Q: What does MACE-MPA-0+D3(BJ) (machine-learned potential) give for Sc2InAlO6 [R3, rhombohedral]?
A: The formation energy per atom is -3.1 eV/atom.